Simulation summary

rev-vdW-DF2 predicts that rhombohedral In2AlGaSe6 [#160] (2 + 2 superlattice) has a harmonic average of the effective mass of holes over crystal directions of 0.822 m0.
DFT-PBEsol predicts that rhombohedral Rb2ZrI3Br3 [#160] (1 + 1 superlattice) has a harmonic average of the effective mass of holes over crystal directions of 0.671 m0.
WC gives LiLa2AuO2TeS [Pmm2] (1 + 1 superlattice) a harmonic average of the effective mass of holes over crystal directions of 0.395 m0.
DFT-PBEsol gives monoclinic In2NbVO8 [#12] (2 + 2 superlattice) a harmonic average of the effective mass of holes over crystal directions of 1.746 m0.
DFT-PBEsol gives Na2Cu2BrClI2 [P3m1] (2 + 2 superlattice) a harmonic average of the effective mass of holes over crystal directions of 0.621 m0.
DFT-HSE06 predicts that monoclinic Ba2SrMgS4 [#10] has a harmonic average of the effective mass of holes over crystal directions of 0.568 m0.
DFT-PBEsol predicts that tetragonal Tl2Ag2SeS [#99] (1 + 1 superlattice) (remark: doubtful: the gap is so narrow that the bands may be inverted) has a harmonic average of the effective mass of holes over crystal directions of 0.610 m0.
DFT (LDA) predicts that wurtzite gallium nitride [#186] has a harmonic average of the effective mass of holes over crystal directions of 0.406 m0. Measurements on GaN (P63mc) find a hole mass of 0.6 m_e (300 K).
DFT-HSE06 gives orthorhombic SrMg2AsP [#67] (2 + 2 superlattice) (remark: doubtful) a harmonic average of the effective mass of holes over crystal directions of 0.471 m0.
DFT-PBEsol predicts that SrMgPH [P-6m2] has a harmonic average of the effective mass of holes over crystal directions of 0.360 m0, a shear modulus (VRH average) of 35.75 GPa, an isotropic Young's modulus in the Voigt–Reuss–Hill (VRH) scheme of 88.29 GPa, a highest zone-center phonon frequency of the computed cell of 863.2 1/cm, a Poisson's ratio (Voigt–Reuss–Hill average) of 0.235 and a polycrystalline P-wave velocity of 5.570 km s⁻¹.
DFT-HSE06 predicts that wurtzite magnesium sulfide has a harmonic average of the effective mass of holes over crystal directions of 0.704 m0, a shear modulus (VRH average) of 20.83 GPa, an isotropic Young's modulus in the Voigt–Reuss–Hill (VRH) scheme of 55.95 GPa, an elastic constant C11 of 90.16 GPa, an elastic constant C12 of 49.45 GPa and an elastic constant C13 of 42.57 GPa.
EV93 gives Ag2AlGaS4 [P2221] (2 + 2 superlattice) a harmonic average of the effective mass of holes over crystal directions of 0.914 m0.